Calculated properties

Task: estimate the r²SCAN+rVV10 result for a Mn-on-Si substitution in stannite Cu2HgSiTe4 (No. 121) (1 in 4) (remark: doubtful: it includes the strain energy of another functional's geometry).
Answer: substitution energy -0.39 eV

Q: What does DFT-HSE06 give for a Ta-on-W substitution (site 2 of 3) in W3MoCrN5 (No. 156) (1 in 12) (remark: doubtful: the cell isn't fully relaxed)?
A: The substitution energy is -2.85 eV.

Q: What does PET-OMAD-S (machine-learned potential) give for CdHg2SSe2 (No. 36)?
A: The bulk modulus is 53 GPa.

Q: What does DFT-HSE06 give for a (110) thin film of Nb4Mo (about 10 Å thick ({310} on the underlying cubic axes), with Ta for the outermost Nb)?
A: The density of states within about 0.2 eV of the Fermi level is 0.755 states/eV per atom.

Q: What does DFT-HSE06 give for the (11-20) surface plane of V6WO12 (No. 148) (8.9 Å film)?
A: The magnetic moment is 0.63 μB per atom.

Q: What does PBEsol+DMFT give for the (010) surface plane of CoAu5In4 (No. 8) (4.4 Å film)?
A: The largest lasting moment of a d shell in the paramagnet is 0.691 μB, the largest instantaneous moment of a d shell is 1.516 μB and the mass enhancement of the quasiparticles is 1.430.

Task: estimate the PET-MAD-S 1.6 (machine-learned potential) result for Al2GaB3N6 (No. 157).
Answer: longitudinal speed of sound in a polycrystal 10.67 km/s, transverse speed of sound in a polycrystal 5.950 km/s and elastic Debye temperature 973.2 K

Q: What does r²SCAN+D4 give for the (010) surface plane of Ca3Cu2O5 (No. 71) (5.7 Å film)?
A: The electron affinity is 3.63 eV.

Task: estimate the DFT-HSE06 result for a neutral Cu-on-In antisite in Pd9CuIn2 (No. 123) (24-atom cell, from the pure elements) (remark: doubtful: it includes the strain energy of another functional's geometry).
Answer: formation energy 2.02 eV

Task: estimate the DFT-r2SCAN result for a neutral B-on-Mn antisite in TaMnB4 (No. 191) (48-atom cell).
Answer: mean outward shift of the defect site's first shell of neighbours 0.000 Å and largest shift of a host atom 0.154 Å

Q: What does DFT-HSE06 give for the (110) surface of MnAuAg (I4mm) (4.7 Å film)?
A: The magnetic moment is 1.58 μB per atom.

Task: estimate the DFT-r2SCAN result for the (010) surface plane of Sc6AsS5 (No. 12) (16.5 Å film).
Answer: work function 2.85 eV

Q: What does rev-vdW-DF2 give for HfTe2Cl2 (No. 12)?
A: The reflectance at 589 nm is 23.71 %, the refractive index at 589 nm is 2.196, the extinction coefficient at 589 nm is 1.140, the refractive index at 193 nm is 1.825 and the extinction coefficient at 193 nm is 1.498.

Q: What does MS-B86bl give for Rb3KAg2P2 (No. 6)?
A: The calculated widest gap near the Fermi level is 1.419 eV and the calculated gap between filled and empty levels is 1.419 eV.

Task: estimate the DFT-HSE06 result for CsK3Te2Cl8I4 (No. 115).
Answer: calculated band gap 2.22 eV

Q: What does MACE-MPA-0 (machine-learned potential) give for GaTaO4 (I41md)?
A: The shear modulus (Hill average) is 93.14 GPa, the Young's modulus (Hill average) is 240.6 GPa, the elastic constant C11 is 373.0 GPa, the elastic constant C12 is 38.76 GPa, the elastic constant C13 is 140.0 GPa and the elastic constant C33 is 364.4 GPa.